With rev-vdW-DF2, we obtain for MoH(CO) on Mo(110) a Mo–H bond length in the adsorbate of 1.93 Å.
Calculations on MoCp2 adsorbed on Si-terminated Mo3Si(110) with rev-vdW-DF2 yield a Mo–H bond length in the adsorbate of 1.81 Å and a C–H bond length in the adsorbate of 1.18 Å.